Calculated properties

harmonic transition-state theory on optB88-vdW//rev-vdW-DF2 predicts that the surface step CH3NC(CH3)NCH* + O* → CH3NC(CH3)NC* + OH* on the (10-15) face of ruthenium (remark: the same calculation in rev-vdW-DF2 missed its lab check on barriers) has a log10 of the forward rate constant in s⁻¹ at 200 °C, per site at unit coverages of 0.2, a log10 of the forward rate constant in s⁻¹ at 300 °C, per site at unit coverages of 2.6, a log10 of the forward rate constant in s⁻¹ at 400 °C, per site at unit coverages of 4.3 and a log10 of the reverse rate constant in s⁻¹ at 300 °C, per site at unit coverages of 1.5.